Computed values

[r2SCAN] molybdenum phosphide (P-6m2, hexagonal), Mn(Mo), chemical-potential range limited by precipitation of the pure elements or by vacancies forming spontaneously, without other compounds as competing phases (remark: not checked against measurements): solution energy of Mn under Mo-rich conditions, relative to bulk Mn = 0.90 eV, solution energy of Mn under P-rich conditions, relative to bulk Mn = -0.51 eV
[r2SCAN] purple gold (Fm-3m, cubic), Os(Al), chemical-potential range limited by precipitation of the pure elements or by vacancies forming spontaneously, without other compounds as competing phases (remark: not checked against measurements): solution energy of Os under Au-rich conditions, relative to bulk Os = 2.34 eV, solution energy of Os under Al-rich conditions, relative to bulk Os = 3.07 eV